Ta diffusion in the Σ9 symmetric tilt grain boundary of fcc Cu with (221) boundary plane and [1-10] tilt axis
functional: RPBE
remark: the same calculation in r2SCAN missed its lab check
segregation energy from the energetically most favorable site in bulk copper (negative if exothermic): -0.18 eV